DFT results

We ran LDA+U on CaMnBr$_{4}$Cl$_{2}$ [C2] (remark: doubtful: it includes the strain energy of another functional's geometry) and found that its energy of mixing from CaMnCl6 and CaMnBr6 in the C2 structure is -8.854 meV/atom.